Calculated properties

Sr4AsPClBr [P2/m, monoclinic]; DFT (PBEsol) (remark: doubtful); hole mass (harmonic mean over directions) 0.673 m_e
(110)-oriented Hf4Pd surface [I4/mmm, tetragonal], 6.8 Å thick film; BLYP (remark: doubtful: it includes the strain energy of another functional's geometry); surface energy 1.4 J/m²